PbBi2MgTi2O9 (P3c1) was studied in MPB, on r²SCAN with the gap of HSE06, where its minimum waveguide pitch (two guides, λ = 450 nm) equals 514 nm.